| Compound | Space group | Method | Result |
|---|---|---|---|
| LaNi2Au3Sb4 | P21/m | r²SCAN+rVV10 | crystal density 10.56 g/cm3; decomposition energy (negative if stable) 93 meV/atom; atomisation energy per atom 4.05 eV per atom; density of states at the Fermi energy 0.37 per eV per atom |
| CaZnSn2 | R-3m | DFT (r2SCAN) | crystal density 5.22 g/cm3; decomposition energy (negative if stable) 30 meV/atom; atomisation energy per atom 2.93 eV per atom; density of states at the Fermi energy 0.17 per eV per atom |
| ZnScInSe4 | R3m | r²SCAN+rVV10 | crystal density 5.04 g/cm3; decomposition energy (negative if stable) 75 meV/atom; atomisation energy per atom 3.88 eV per atom |
| Fe4CoPd6Pt7 | Pmm2 | DFT (r2SCAN) | crystal density 14.67 g/cm3; decomposition energy (negative if stable) 10 meV/atom; atomisation energy per atom 5.10 eV per atom; density of states at the Fermi energy 0.57 per eV per atom |
| HfSn3O5 | P21/c | r²SCAN+rVV10 | crystal density 7.47 g/cm3; decomposition energy (negative if stable) 38 meV/atom; atomisation energy per atom 5.71 eV per atom; density of states at the Fermi energy 0.01 per eV per atom |
| Cd4AlPTe4 | P21 | r²SCAN+rVV10 | crystal density 5.36 g/cm3; decomposition energy (negative if stable) 85 meV/atom; atomisation energy per atom 2.74 eV per atom |
| Ac8Ru4O19 | P-4 | DFT (r2SCAN) | crystal density 8.26 g/cm3; decomposition energy (negative if stable) 36 meV/atom; atomisation energy per atom 6.23 eV per atom |
| CrNbVO6 | P42nm | r²SCAN+U | crystal density 5.13 g/cm3; decomposition energy (negative if stable) 7 meV/atom |